Computed values

[r2SCAN+rVV10 on rescaled r2SCAN geometries] Al3Sc (Pm-3m, #221), He bound to the Sc vacancy, helium with 12 Al in its first coordination shell (remark: not checked against measurements): vacancy trapping energy of interstitial helium neglecting zero-point energy (positive when trapping is favorable) = 2.28 eV, zero-point-corrected vacancy binding energy E_bind of interstitial He (ZPE from r2SCAN, positive when binding is favorable) = 2.31 eV